Relaxed structures from a DFT study of the gas-phase protolysis Si(CH3)4 + HI → SiI(CH3)3 + CH4

They can include metastable forms and fragments. Learned potentials proposed many of the starting structures.

The reactants' complex (4 C, 13 H, 1 I and 1 Si atoms, singlet), relaxed in ωB97X-D3(BJ):
19
pbc="F F F"
C -1.268 -0.804 -0.958
H -1.911 0.069 -1.15
H -1.876 -1.565 -0.444
H -0.968 -1.217 -1.935
Si 0.238 -0.347 0.06
C 1.245 0.952 -0.843
H 0.656 1.862 -1.041
H 2.131 1.243 -0.257
H 1.596 0.567 -1.814
C 1.292 -1.872 0.333
H 1.633 -2.296 -0.626
H 0.728 -2.654 0.865
H 2.186 -1.635 0.932
C -0.303 0.317 1.731
H -0.886 -0.439 2.283
H 0.569 0.585 2.349
H -0.934 1.216 1.643
I -2.403 3.442 -1.149
H -1.725 2.577 0.022
